Cl substituting for Ti at the (113) twin boundary in C54 TiSi2, 1.4 solute atoms per nm², with a the shortest axis and c the longest by DFT-PBEsol (remark: not checked against measurements) -> segregation energy at the most favorable site relative to the corresponding bulk TiSi$_{2}$ site, negative if segregating -2.83 eV